Computed values

* KNa2ScI6 (space group R3), neutral Na vacancy (site 1 of 2), 30-atom cell: r²SCAN net spin magnetic moment per cell 1 μ_B, largest local magnetic moment (spin contribution) 0.170 μ_B
* V$_4$AgTe$_8$ (space group I$\bar{4}$m2): PBEsol electronic DOS in a window of about ±0.4 eV centered on the Fermi energy 0.567 states/eV per atom, spin polarisation near the Fermi level 19.10 %, largest local magnetic moment (spin contribution) 1.584 μ_B
* Sc$_4$As$_3$Te (space group P6$_3$/mmc): HSE03 electronic DOS in a window of about ±0.4 eV centered on the Fermi energy 0.265 states/eV per atom
* Sr$_2$CaGa$_2$Ge$_2$ (010) (space group Immm), 4.6-Å-thick slab: r²SCAN γ$_{surf}$ 0.85 J m-2
* β-In$_2$S$_3$, mercury replacing indium (Hg$_{\mathrm{In}}$) (site 2 of 3), 1/16 substitution: LDA (remark: doubtful) net spin magnetic moment per cell 0.000 μ_B, largest local magnetic moment (spin contribution) 0.000 μ_B
* Ca$_4$In$_2$Ga$_2$PN$_3$ (space group I4mm): HSE06 (remark: doubtful: it includes the strain energy of another functional's geometry) formation enthalpy -0.60 eV atom⁻¹
* Ba$_2$Ag$_2$S$_2$Se (001) (space group C2/m), 5.9-Å-thick slab: HSE06 average nearest-neighbour interatomic distance 2.716 Å, geometric slab thickness excluding atomic radii 3.504 Å, shortest nearest-neighbor distance 2.530 Å
* Pb$_5$SnTe$_6$ (space group C2/m): PET-OMat-S (machine-learned potential) formation enthalpy -0.39 eV atom⁻¹
* Mg$_2$Au$_3$Ag$_4$ (100) (space group C2/m), 8.7-Å-thick slab: HLE17 electronic DOS in a window of about ±0.2 eV centered on the Fermi energy 0.288 states/eV per atom
* YAgAl (space group P-6m2), neutral Y-on-Ag antisite, 36-atom cell: r²SCAN+SOC electronic DOS in a window of about ±0.4 eV centered on the Fermi energy 0.556 states/eV per atom
* Mg$_2$PtGaO$_6$ (space group R3), silicon replacing gallium (Si$_{\mathrm{Ga}}$), 1/4 substitution: PBEsol ΔE$_{sub}$ -3.00 eV
* Sc$_3$AlO$_6$ (space group C2/m), neutral aluminum-on-scandium antisite defect (Al$_{\mathrm{Sc}}$) (6-fold site), 40-atom supercell, elemental reference states: HSE06 (remark: doubtful: it includes the strain energy of another functional's geometry) defect formation energy 1.38 eV
* AlVO$_4$ (space group C2/m), germanium replacing vanadium (Ge$_{\mathrm{V}}$), 1/6 substitution: r²SCAN a-axis length 11.69 Å, unit cell dimension b 3.612 Å, c 6.319 Å, mean distance between the dopant and its 4 nearest neighbours 1.839 Å, volume change per atom -0.058 %
* TaAu5 (space group P-62m), (10-10) surface, 12.8 Å film: HSE06 electronic DOS in a window of about ±0.2 eV centered on the Fermi energy 0.442 states/eV per atom
* Ba$_2$Cu$_3$O$_5$ (space group Immm): r²SCAN+rVV10 electronic DOS in a window of about ±0.2 eV centered on the Fermi energy 0.290 states/eV per atom
* TiNiGeSi (space group Pmn2$_1$): PBEsol+DMFT largest long-lived d-shell local moment in the paramagnetic state 0.038 μ_B, maximum short-time (τ = 0) d-shell moment 1.639 μ_B, m*/m$_{band}$ 1.143
* Mg$_5$VO$_6$ (010) (space group C2/m), 9.0-Å-thick slab: PBEsol (remark: doubtful) work function 3.53 eV
* WRh3 (space group Pmmn), (100) surface, 6.5 Å film: HSE06 work function 5.16 eV
* Sr$_2$Rh$_4$Sn$_3$Sb (space group P$\bar{4}$m2), neutral vacant rhodium site (Va$_{\mathrm{Rh}}$) (site 1 of 3), supercell of 30 atoms: HSE06 electronic DOS in a window of about ±0.4 eV centered on the Fermi energy 0.395 states/eV per atom
* NiTa2S6, neutral Ta vacancy in a sheet, 27-atom cell: PBEsol electronic DOS in a window of about ±0.4 eV centered on the Fermi energy 0.197 states/eV per atom
* FeNiCu$_2$ (110) (space group P4mm), 3.5-Å-thick slab: PET-OMat-S (machine-learned potential) γ$_{surf}$ 1.98 J m-2
* Pd$_2$AuIn (space group P4/mmm), neutral hydrogen interstitial (H$_{\mathrm{i}}$), supercell of 32 atoms: HISS electronic DOS in a window of about ±0.4 eV centered on the Fermi energy 0.165 states/eV per atom
* YRh$_4$NiGa$_2$ (space group P4/mmm), neutral gallium-on-yttrium antisite defect (Ga$_{\mathrm{Y}}$), supercell of 32 atoms: PBEsol electronic DOS in a window of about ±0.4 eV centered on the Fermi energy 0.727 states/eV per atom, spin polarisation near the Fermi level -27.71 %, net spin magnetic moment per cell 5.18 μ_B, largest local magnetic moment (spin contribution) 0.681 μ_B
* Au3Ag2 (space group P4/m): EAM (force field) (remark: without LO-TO splitting) highest-frequency Γ mode without LO–TO splitting 160 1/cm